Cd5ZnTe6 (P31m) by DFT-HSE06 -> calculated minimum direct band gap 1.601 eV
(010) NbCoAs surface (Pnma), 3.7 Å thick layer by DFT-PBEsol -> nearest-neighbor distance averaged over all atoms 2.384 angstrom, slab thickness d between the centres of the outermost atoms 2.710 angstrom, minimum interatomic distance 2.369 angstrom
Mg2RhAl4Ge2 (C2/m), neutral Rh interstitial (Rh_i), calculated in a cell of 36 atoms by DFT (LDA) -> electronic DOS in a window of about ±0.4 eV centered on the Fermi energy 0.231 states/eV per atom
NbMo2ReTe8 (Pmm2) by r2SCAN+rVV10 -> cell length a 3.562 angstrom, unit cell dimension b 14.20 angstrom, lattice parameter c 6.146 angstrom